First-principles data

amorphous In-Ga-Zn oxide (In:Ga:Zn = 3:1:1), In atom (bonded to 5 O; 2.89 Å from the defect) at an O vacancy holding one H (charge +1; as H on metal; the missing O was bonded to 3 In and 1 Zn; nearest metals In at 2.1 Å, In at 2.2 Å, Zn at 2.2 Å, In at 2.4 Å and Ga at 2.9 Å) by HSE06 on r2SCAN geometries (remark: such values missed their lab check, which had only other elements; a learned potential made the glass) -> quadrupole coupling C_Q of ¹¹⁵In 203 MHz
amorphous In-Ga-Zn-O (In:Ga:Zn = 1:3:6), metal with a share of the trapped electrons at interstitial H (charge -1; with two electrons trapped on metals) by LAK ΔSCF on r2SCAN geometries (remark: not checked against measurements; a learned potential made the glass; without the cell's charged background, about 0.2 eV higher per unit of positive charge; some sites may ionize in a larger cell; most sites include a lasting rearrangement of the glass; most sites are probably less stable than at charge +1) -> core-level Zn 2p binding-energy shift (relative to its element's mean in the defect-free film, lowest of 29 sites where that is Zn) -1.17 eV, core-level Zn 2p binding-energy shift (relative to its element's mean in the defect-free film, highest of 29 sites where that is Zn) 0.41 eV
BN (F-43m), C on N's site next to Mg on B's site, charge -1, spin 1/2, about C3v symmetry, nucleus: B with 4 N at 1.54 to 1.57 Å, 3.73 Å from the atom with the most spin, mean of 3 alike by HSE06 -> quadrupole coupling eQVzz/h of ¹¹B -0.19 MHz, net spin on the atom (in its Voronoi cell) 0.008 electrons, net s spin on the atom (in its PAW sphere) 0.001 electrons, net p spin on the atom (in its PAW sphere) 0.005 electrons
Cu3Al (Pmmn, No. 59), freestanding (100) thin film (t = 0.84 nm), 4 atomic planes thick, axes chosen so that a is shorter than b by PBEsol on rescaled r2SCAN geometries (remark: this method missed its lab check on elements' work functions) -> work function 4.86 eV